Calculated properties

Pca2_1 HfO2 (101) slab in vacuum (8 cation layers), polar c axis, NH2⁻ groups added to the positive face and H⁺ ions to the negative face, 1 of each per 36 Å² surface cell | one-shot HSE06 on r2SCAN+rVV10 orbitals and geometries (remark: this method missed its lab check; sensitive to the arrangement of H; the k-mesh can miss a band edge) | E_vac − E_VBM(bulk) at the positive polar surface: 7.26 eV | depth of the bulk valence band maximum below the vacuum level of the negative polar face: 6.90 eV
vacuum-separated ZrO2 (100) slab containing 6 cation layers and constructed from the monoclinic structure (space group P21/c), NH3 uptake: 2 per 28 Å² per face | one-shot HSE06 on r2SCAN+rVV10 orbitals and geometries (remark: this method missed its lab check; sensitive to the arrangement of H; the k-mesh can miss a band edge) | ionisation energy from the bulk band edge (mean of both faces): 5.23 eV
vacuum-separated Hf0.5Zr0.5O2 (011) slab containing 8 cation layers and constructed from the monoclinic structure (space group P21/c), alternate-plane Hf/Zr ordering, 1×2 lateral supercell, bare surfaces | r2SCAN+rVV10 (remark: the same calculation in HSE06 missed its lab check; the k-mesh can miss a band edge) | ionisation energy from the bulk band edge (mean of both faces): 6.31 eV